First-principles data

Formula & Case & Method & Remark & Result \\
\hline
Ru(0001) (clean surface) & C atom (bonded to 3 H and C) of intact adsorbed MeCHO, at a coverage of 0.99/nm² & PBEsol ΔSCF on r²SCAN+rVV10 geometries & not checked against measurements; at best metastable, as a reacted form is lower & core-level C 1s binding-energy shift (relative to C bonded to 3 H and C in gaseous MeCHO, after adding the adsorbate-free surface's work function) -1.81 eV \\
the reaction SiF2I2* → SiF2I* + I* on Si-terminated CoSi2(111) & - & RPBE//rev-vdW-DF2 & not checked against measurements & reaction energy (each species adsorbed separately) -0.99 eV \\
AlH2(N(CH3)2) adsorbed on Al-terminated θ-CuAl2(001) & - & detailed balance with unit sticking on rev-vdW-DF2 & this method missed its lab check on binding energies; some starts fell apart, so it may be short-lived & log10 of the desorption rate constant in s⁻¹ (200 °C) -5.3; log10 of the desorption rate constant in s⁻¹ (300 °C) -1.2; log10 of the desorption rate constant in s⁻¹ (400 °C) 1.6 \\
amorphous Ga2O3 & O atom (bonded to 3 Ga; 3.60 Å from the defect) at an O vacancy (charge +2; the missing O was bonded to 3 Ga; nearest metals Ga at 2.4 Å, Ga at 2.4 Å, Ga at 3.0 Å, Ga at 3.2 Å and Ga at 3.5 Å) & r²SCAN & not checked against measurements; a learned potential made the glass; includes a lasting rearrangement of the glass; without the cell's charged background, about 0.2 eV higher per unit of positive charge; with the core hole its sign may differ & initial-state O 1s binding-energy shift (relative to its element's mean in the defect-free film) 0.22 eV; initial-state O 1s binding-energy shift (relative to the same atom without the defect) 0.19 eV \\